Computed values

Formula & Case & Theory & Remark & ¹⁷O quadrupole coupling C_Q (eQV_zz/h) [MHz] & η (EFG) \\
\hline
amorphous In-Ga-O with In:Ga = 1:2 & O atom (bonded to 2 In and 1 Ga; 3.96 Å from the defect) at an O vacancy (charge +2; the missing O was bonded to 2 In and 1 Ga; nearest metals In at 1.6 Å, Ga at 2.6 Å, In at 2.6 Å, Ga at 3.1 Å and Ga at 3.6 Å) & DFT-r2SCAN & such values missed their lab check; a learned potential made the glass; includes a lasting rearrangement of the glass & 4.24 & 0.37 \\